Formula; System; Functional; Remark; Shortest Si-O bond distance [Å]; Longest Si–O bond [Å]; Si–C bond length [Å]; z − z(top heavy atom of the adsorbate-free surface) [Å]
amorphous SiO2 surface at a coverage of 4.1 F atoms per nm²; Si atom (bonded to 3 O and C) of intact adsorbed (3-aminopropyl)triethoxysilane, surface coverage 0.69 nm⁻²; r2SCAN+rVV10; "one small patch, and a learned potential made the glass; the surface is metastable, as it has a lower form"; 1.63; 1.64; 1.85; 0.9